Simulation summary

Compound; Space group; Case; Method; Remark; Result
Ta3N5; Cmcm; Pd on Ta's site, on the 4c site with 6 N neighbours at a mean 2.08 Å; r²SCAN with HSE06 band edges; "a lower state may be missing; less sure for a partly filled d or f shell; a charge may not be stable; an unsure finite-size correction"; "(3-/5-) transition level above the valence band 2.25 eV; (3-/5-) transition level below the conduction band 0.02 eV"
rutile germania; -; Ge-site Zn, N↑ − N↓ equivalent to 1 μB at q = -1 and 0 μB at q = -2; DD-r²SCAN; -; "(-/2-) double acceptor level above the valence band 1.46 eV; (-/2-) double acceptor level below the conduction band 3.54 eV"
platinum adatom on free-standing single-layer 1T-PtS2; -; -; dielectric-dependent range-separated hybrid r²SCAN; "at one charge the adatom has sunk in, nearly as a split interstitial; the defect holds the carrier little better than the perfect sheet does; such values missed their lab check"; "(-/2-) double acceptor level above the valence band 3.36 eV; (-/2-) double acceptor level below the conduction band -0.20 eV; charge-state transition energy E(-1/-2) on the absolute vacuum scale -3.90 eV"
InAlP2; P-4m2, no. 115; In-site Sr; r²SCAN with HSE06 band edges + a polaron self-interaction correction; "may be too deep; this method missed its lab check"; "acceptor ionization energy (0/-) 0.56 eV; (0/-) acceptor level below the conduction band 1.70 eV"
α-quartz silicon dioxide; P3221, no. 154; complex of Si-site Ge and a Na interstitial, μ_tot(q = +1) = 0 μB, μ_tot(q = 0) = 1 μB, q = +1 in a metastable atomic configuration; HISS; "one charge is never the lowest (negative U); this method missed its lab check"; "(+/0) donor level above the valence band 6.64 eV; donor ionization energy (+/0) 2.33 eV"
Al7BN8; Cm, no. 8; B-site Ir, ordered phase of the alloy; DD-RSH-CAM; "spin-orbit coupling matters here, and is left out; less sure for a partly filled d or f shell"; "(2+/+) double donor level above the valence band 1.64 eV; (2+/+) double donor level below the conduction band 4.26 eV; (+/0) donor level above the valence band 2.21 eV; donor ionization energy (+/0) 3.68 eV; acceptor ionization energy (0/-) 3.32 eV; (0/-) acceptor level below the conduction band 2.57 eV"
4H-silicon carbide; -; C-site Al, at the h site of C, total magnetic moment 2 μ_B for q = +1 and 1 μ_B for q = 0; HISS; "the same atoms are lower as another defect; the spin is unsure; this method missed its lab check"; "(+/0) donor level above the valence band 1.59 eV; donor ionization energy (+/0) 2.09 eV"
cubic La2O3; Ia-3; Si on O's site; r²SCAN with HSE06 band edges; "r2SCAN misplaces the host's 4f levels; the host's gap may be too narrow"; "(0/2-) transition level above the valence band 4.28 eV; (0/2-) transition level below the conduction band 0.64 eV"
N-for-O substitution in amorphous Ga-Zn oxide with 1 Ga to every 2 Zn; -; averaged over 3 sites where the replaced O was coordinated by 2 Ga and 1 Zn; HSE06; "a learned potential made the glass; not checked against measurements, and a related check on crystals missed"; (+/-) transition level above the valence band 1.39 eV
AlSb; F-43m; interstitial B; G₀W₀@r²SCAN + r²SCAN+rVV10 relaxation energies; "a charge may not be stable; a lower state may be missing; spin-orbit coupling matters here, and is left out; not converged with the cell's size; not checked against measurements"; (-/2-) double acceptor level above the valence band 1.77 eV
cubic calcium fluoride; -; Ca-site Ba; DD-RSH-CAM; "the host's gap may be too wide; the carriers may be the host's own"; "acceptor ionization energy (0/-) 12.36 eV; (0/-) acceptor level below the conduction band 0.98 eV"
interstitially incorporated Ir in amorphous GeO2; -; cell average, taking the minimum-energy configuration from each cell; PBEsol on r²SCAN geometries; "not checked against measurements; a learned potential made the glass"; "(3+/2+) triple donor level above the valence band 0.33 eV; (2+/+) double donor level above the valence band 0.83 eV; (+/0) donor level above the valence band 1.96 eV; acceptor ionization energy (0/-) 2.46 eV"
monoclinic hafnia; -; complex of Hf-site In and Hf-site Nb, N↑ − N↓ equivalent to 1 μB at q = +1 and 0 μB at q = 0; HISS; "the host itself traps this carrier about as well; this method missed its lab check"; "(+/0) donor level above the valence band 0.93 eV; donor ionization energy (+/0) 5.65 eV"
zinc-blende GeSi; -; Ge-site Na; G₀W₀@r²SCAN + r²SCAN relaxation energies; "not converged with the cell's size; a charge may not be stable; not checked against measurements"; acceptor ionization energy (0/-) 0.69 eV
diamond cubic Si; Fd-3m; Au on Si's site next to interstitial vanadium (V, which isn't a vacancy), in its lowest form at each charge; r2SCAN; the spin is unsure; "(+/0) donor level above the valence band 0.08 eV; pressure derivative of the (+1/0) level position above the valence-band maximum -5 meV/GPa; d[EC − ε(+1/0)]/dP -13 meV/GPa"
gallium(III) phosphide (GaP); -; complex of P-site Te and a Ga vacancy defect, energetically preferred configuration in each charge state; r2SCAN; "the spin is unsure; not checked against measurements"; "acceptor ionization energy (0/-) 0.37 eV; pressure derivative of the (0/-1) level position above the valence-band maximum -11 meV/GPa; d[EC − ε(0/-1)]/dP -8 meV/GPa"